Computed values

With r2SCAN, from the Fermi surface, we obtain for Nb<sub>5</sub>Si<sub>3</sub> (No. 140) a mean intraband plasma frequency of 2.99 eV.

With HSE06, we obtain for TiNaKO<sub>3</sub> (No. 15) a theoretical VBM–CBM gap of 5.47 eV.

Calculations on Pb<sub>2</sub>P<sub>2</sub>S<sub>6</sub> (No. 14) with r2SCAN+rVV10 yield a modulus of rigidity (G) of 17 GPa and an E-modulus of 45 GPa.

With PBEsol, we obtain for Ca<sub>4</sub>Sr<sub>8</sub>Ba (No. 87) a net spin moment of 0.00 μB per atom.

With r2SCANh, we obtain for ZnSn(BO3)2 (R-3) an atomic volume of 9.6 A^3/atom.

Calculations on Cs2Hf2O5 (C2/m) with r2SCAN0 yield a net spin moment of 0.00 μB per atom.

Calculations on AlCuTe<sub>2</sub> (No. 122) with AMSET without the carriers' screening of phonons (r2SCAN's bands fitted to HSE06's, with spin-orbit coupling) yield a relative contribution of polar optical phonons to electron scattering in the pure crystal at 300 K of 91 %, an n-type power factor anisotropy at 300 K (AMSET, best-axis peak over worst-axis value at the same doping) of 1.2, an n-type PF_max at 300 K (AMSET, best axis) of 36.2 μW/(cm K²), an electrical conductivity σ calculated with AMSET for 10¹⁹ cm⁻³ electron doping at 300 K of 371 S/cm and an AMSET-calculated mobility at 300 K for an electron concentration of 10¹⁹ cm⁻³ of 231 cm2/V·s.

With r2SCAN+rVV10, we obtain for the (01-12) Sb<sub>3</sub>Te<sub>2</sub> surface (No. 166) (remark: perhaps lowered by a distortion) a surface energy of 0.41 J/m².

With r2SCAN, we obtain for kesterite SnZnAg<sub>2</sub>Te<sub>4</sub> an atomic volume of 32.2 A^3/atom.

With r2SCAN, from the optical spectrum, we obtain for W<sub>5</sub>Nb<sub>5</sub>Ta<sub>2</sub> (No. 12) an intraband plasma frequency of 6.36 eV.

Calculations on γ-MoBi<sub>2</sub>O<sub>6</sub> with r2SCAN+rVV10 yield a net spin moment of 0.00 μB per atom.

Calculations on Bi<sub>2</sub>BaCs (No. 12) with r2SCAN yield an atomic volume of 47.1 A^3/atom.

Calculations on Mg<sub>3</sub>Te<sub>2</sub>Se (No. 36) with r2SCAN+rVV10 yield a ρ of 3.67 g/cc, an E<sub>hull</sub> (compound itself excluded from the hull) of 13 meV/atom and an atomization energy per atom of 3.36 eV per atom.

With Boltzmann equation in r2SCAN, we obtain for GaLaOSe<sub>2</sub> (No. 29) a coherence fraction κ<sub>C</sub>/(κ<sub>P</sub> + κ<sub>C</sub>) at 300 K from r2SCAN BTE calculations of 4.23 %, a r2SCAN Boltzmann-transport lattice thermal conductivity anisotropy (highest/lowest direction) at 300 K of 2.54, a r2SCAN BTE phonon thermal conductivity κ<sub>ph</sub> in the direction of poorest heat conduction at 300 K of 2.06 W m-1 K-1, a r2SCAN Boltzmann-equation mean phonon linewidth relative to frequency at 300 K of 1.58 % and a directionally averaged lattice thermal conductivity κ<sub>L</sub> at 300 K from the r2SCAN phonon BTE of 3.93 W m-1 K-1.

With HSE06, we obtain for HgCdSeS (R3m) a theoretical minimum direct energy gap of 0.69 eV.

Calculations on SbSe<sub>2</sub> (No. 12) (temperature: 300) with Boltzmann equation in PET-MAD, on a structure that the potential relaxed and DFT didn't yield an average phonon linewidth as a percentage of frequency at 300 K from a BTE calculation with a machine learning potential (MLP) of 9.33 %.

With r2SCAN, we obtain for the (010) surface of Y2GaTe (Cmcm) a work function of 3.54 eV.

With HSEsol, we obtain for CsErSiS4 (P212121) a static dielectric constant of 9.0.

With r2SCAN, we obtain for AlCuTb (No. 189) a formation enthalpy of -0.49 eV per atom.

With r2SCAN with the gap of HSE06, with independent particles, we obtain for Sr<sub>2</sub>TiO<sub>9</sub>As<sub>2</sub> (No. 14) a max. principal optical refractive index extrapolated to zero photon energy of 1.88 and a single-oscillator energy E<sub>0</sub> of 9.6 eV.

Calculations on GaSr<sub>3</sub>N<sub>3</sub> (No. 176) with fully quasi-harmonic phonons in HSE06 (with r2SCAN's k-mesh correction) yield a directionally averaged coefficient of linear thermal expansion at 300 K from HSE06 within the full quasiharmonic approximation of 13.3 ppm/K.

Calculations on Ti8O13 (P-1) with r2SCAN+U+rVV10 yield an average sound velocity v<sub>m</sub> of 4.55 km s⁻¹, a maximum sound velocity over all directions of 8.75 km s⁻¹, a speed of the slowest acoustic mode in its slowest direction of 3.47 km s⁻¹, a polycrystalline specific acoustic impedance ρv_L of 34.6 MRayl and a minimum lattice thermal conductivity at 300 K (Cahill model) of 1.38 W m-1 K-1.

With HSE06, we obtain for antiperovskite Ca<sub>3</sub>SbN a formation enthalpy of -1.16 eV per atom.

With r2SCAN+rVV10, we obtain for Rh<sub>2</sub>Mg (No. 194) a theoretical VBM–CBM gap of 0.00 eV.

With r2SCAN, we obtain for ScMn<sub>2</sub>O<sub>5</sub> (No. 63) an atomic volume of 11.4 A^3/atom.

With Boltzmann equation in r2SCAN+rVV10, we obtain for ScSb<sub>3</sub>Te<sub>6</sub> (No. 166) a coherence fraction κ<sub>C</sub>/(κ<sub>P</sub> + κ<sub>C</sub>) at 300 K from r2SCAN BTE calculations of 13.72 %, a r2SCAN Boltzmann-transport lattice thermal conductivity anisotropy (highest/lowest direction) at 300 K of 3.01, a r2SCAN BTE phonon thermal conductivity κ<sub>ph</sub> in the direction of poorest heat conduction at 300 K of 0.63 W m-1 K-1, a r2SCAN Boltzmann-equation mean phonon linewidth relative to frequency at 300 K of 2.64 % and a directionally averaged lattice thermal conductivity κ<sub>L</sub> at 300 K from the r2SCAN phonon BTE of 1.48 W m-1 K-1.

With the Boltzmann equation for a metal (r2SCAN, scaled by Ziman's formula, with PBEsol's spin-orbit correction), we obtain for Sn5Se6 (C2/m) a r2SCAN Ziman electron-phonon resistivity at 77 K, SOC-corrected where applicable of 32.78 μΩ cm.

With r2SCAN, we obtain for Sc4TaN5 (Immm) a ρ of 6.47 g/cc, an E<sub>hull</sub> (compound itself excluded from the hull) of 37 meV/atom, an atomization energy per atom of 6.83 eV per atom and a density of states at the Fermi energy of 0.17 per eV per atom.

Calculations on AlIn<sub>3</sub>P<sub>4</sub> (No. 215) with r2SCAN+rVV10 with independent particles and HSE06's gap, at long wavelengths yield a Δn(ω→0) in the IPA of 0.000 and a n(0) (IPA) of 2.93.

Calculations on Pd<sub>2</sub>BaP<sub>2</sub> (No. 139) with r2SCAN yield an atomic volume of 19.0 A^3/atom.

Calculations on Zn<sub>2</sub>MgSe<sub>3</sub> (No. 9) with DD-RSH-CAM with spin-orbit coupling yield a theoretical VBM–CBM gap of 3.38 eV.

With r2SCAN+rVV10, we obtain for the (111) surface of PdSeO4 (C2/c) a surface energy of 0.97 J/m².